{"compound": "MnB2", "space_group": "P6/mmm", "expt.": "formation enthalpy -94.1 kJ/mol (hexagonal, 298.15 K)", "method": "RPA@PBEsol", "remark": "not the ground state; doubtful: it includes the strain energy of another functional's geometry", "formation energy [eV/atom]": -0.24}
{"compound": "Ni3GaTe2", "system": "sheet", "method": "PET-OMat-S (machine-learned potential)", "remark": "doubtful: it includes the strain energy of another functional's geometry", "formation energy [eV/atom]": -0.29}
{"compound": "Ni-Au-Cu-In compound NiAuCuIn", "space_group": "P4₂/mmc", "method": "PBEsol", "formation energy [eV/atom]": -0.09}
{"compound": "Pd-Cu-In compound Pd₃CuIn", "space_group": "C2/c", "method": "r2SCAN-L", "remark": "doubtful: it includes the strain energy of another functional's geometry", "formation energy [eV/atom]": -0.34}